Computed values

orthorhombic potassium calcium chloride (ion: Cl, by: vacancy, directions: 3) was studied in a search for hops corrected in HSE06 (with a learned potential, which alone relaxed some or all structures), where its activation energy for chlorine migration in all three dimensions by the vacancy mechanism, calculated with HSE06 equals 0.42 eV.